DFT results

At the r2SCAN meta-GGA level, an α-In₂Se₃-type monolayer of GaInSe₂Te with Se-Ga-Te-In-Se stacking from the bottom (relaxed from a polar start, fourfold metal below and sixfold above) (remark: not checked against measurements; rough, as the gap is nearly or fully closed; another form is lower than the polar one) shows a thickness between the outermost atomic planes of 6.82 Å, a middle-anion height above the mean metal plane of 0.311 Å, a 2D polarization Pz (+z upward, normal to the layers) of -9.55 pC/m and an electrostatic potential step ΔV (upper minus lower vacuum) of -1.078 V.